Simulation summary

rev-vdW-DF2 predicts that the band of the antisymmetric Si-C stretch of CH3 bonded to Si (mixed with the rock of CH3 bonded to Si; 2 modes per cell) at the reacting site after the step O-H* + SiMe3(NMe2) → O-SiMe3* + HNMe2 on Si(111), with one OH on each top Si atom (1.2 nm² cell) (remark: not checked against measurements; an idealized termination; the product may have lower forms) has an infrared intensity (per cell, field normal to the surface) of 0.1 km/mol.
GGA-PBEsol gives the band of the C-C stretch of CH bonded to two C (mixed with the bend of CH bonded to two C; the 3rd highest in wavenumber of 3 such; one mode per cell) at the reacting site after the step aniline → NHPh* + H* (aniline dissociates at a bond to H) on bare Cu(111) (0.9 nm² cell) (remark: not checked against measurements; the product may have lower forms) an infrared intensity (per cell, field normal to the surface) of 0.3 km/mol.
rev-vdW-DF2 gives the band of the Ge-S stretch of S bonded to Ge and Hf (mixed with the Hf-S stretch of S bonded to Ge and Hf; one mode per cell) at the reacting site after the step S-H* + HfCl4 → S-HfCl3* + HCl on fully passivated Ge(100)-2×1 with one SH on each dimer atom along one side of the row and one H on each along the other (1.3 nm² supercell) (remark: not checked against measurements; the product may have lower forms) an infrared intensity (per cell, field normal to the surface) of 15 km/mol.
GGA-PBEsol gives the band of the Si-O stretch of O bonded to two Hf and Si (one mode per cell) at the reacting site after the step O-H* + SiMe3(NMe2) → O-SiMe3* + HNMe2 on hydroxylated m-HfO2(-111) with 2.3 terminal and 2.3 bridging OH groups per nm² (1.3 nm² supercell) (remark: not checked against measurements; the product may have lower forms; rough, from few k-points) an infrared intensity (per cell, summed over both in-plane directions) of 6.8 km/mol.
rev-vdW-DF2 gives the band of the symmetric C-H stretch of CH3 bonded to Si (3 modes per cell) at the reacting site before the step O-SiMe3* + ZrCl4 → O-ZrCl3* + SiMe3Cl (earlier: SiMe3(NMe2) binds at O-H and loses NMe2 as HNMe2) on OH-terminated α-cristobalite SiO2(101) with 4.9 single Si-OH groups per nm² (1.6 nm² supercell) (remark: not checked against measurements) an infrared intensity (per cell, field normal to the surface) of 2.5 km/mol.
GGA-PBEsol gives the band of the skeletal bend at W bonded to five F and three Ru (mixed with the Ru-F stretch of F bonded to Ru and W; the higher in wavenumber of 2 such; one mode per cell) at the reacting site before the step WF5* → WF4* + F* (earlier: WF6 dissociates at its bond to F) on Ru(0001) (clean) (1.0 nm² supercell) (remark: not checked against measurements) an infrared intensity (per cell, field normal to the surface) of 0.1 km/mol.
rev-vdW-DF2 predicts that the band of the umbrella of CH3 bonded to N (3 modes per cell) at the reacting site after the step SiMe2(NMe2)2 → SiMe2(NMe2)* + NMe2* on Al2O3(0001) (α phase, bare surface) (1.4 nm² supercell) (remark: not checked against measurements; other bonds also changed, which the equation doesn't show; the product may have lower forms) has an infrared intensity (per cell, field normal to the surface) of 0.6 km/mol.
GGA-PBEsol gives the band of the antisymmetric deformation of CH3 bonded to Ga (mixed with the antisymmetric deformation of CH3 bonded to Al; 2 modes per cell) at the reacting site before the step AlMe2* → AlMe* + Me* (earlier: AlMe3 monomer dissociates at its bond to Me) on clean a-InGaZnO4 (1.2 nm² supercell) (remark: not checked against measurements; one small patch, and a learned potential made the glass; rough, from few k-points) an infrared intensity (per cell, summed over both in-plane directions) of 6.0 km/mol.
rev-vdW-DF2 gives the band of the antisymmetric Rh-O stretch of O bonded to C and three Rh (mixed with the skeletal bend at Rh bonded to O and 9 Rh; 2 modes per cell) at the reacting site before the step OMe* → O* + CH3* (earlier: OMe is adsorbed alone) on bare Rh(111) (1.0 nm² cell) (remark: not checked against measurements) an infrared intensity (per cell, field normal to the surface) of 0.0 km/mol.
GGA-PBEsol predicts that the band of the skeletal bend at N bonded to two C and Hf (mixed with the skeletal bend at Hf bonded to C and three N; symmetric Hf-N stretch of N bonded to two C and Hf; one mode per cell) at the reacting site after the step C-H* + Hf(NMe2)4 → C-Hf(NMe2)3* + HNMe2 on H-terminated diamond(111) (one H per surface C atom) (0.9 nm² supercell) (remark: not checked against measurements; the product may have lower forms; rough, from few k-points) has an infrared intensity (per cell, summed over both in-plane directions) of 0.0 km/mol.
r2SCAN+rVV10 predicts that the band of the rock of CH3 bonded to N (mixed with the antisymmetric N-C stretch of CH3 bonded to N; the 4th highest in wavenumber of 4 such; one mode per cell) at the reacting site before the step NMe2* → MeN=CH2* + H* (earlier: NMe2 is adsorbed alone) on Mo(110) (clean) (1.1 nm² supercell) (remark: not checked against measurements) has an infrared intensity (per cell, field normal to the surface) of 0.0 km/mol.
rev-vdW-DF2 gives the band of the Si-N stretch of NH2 bonded to Si (mixed with the motion of the slab's own bonds; 6 modes per cell) at the reacting site before the step N-H* + HfCl4 → N-HfCl3* + HCl on β-Si3N4(10-10) (NH2: 4.5 nm⁻², NH: 4.5 nm⁻²) (1.3 nm² supercell) (remark: not checked against measurements) an infrared intensity (per cell, field normal to the surface) of 190 km/mol.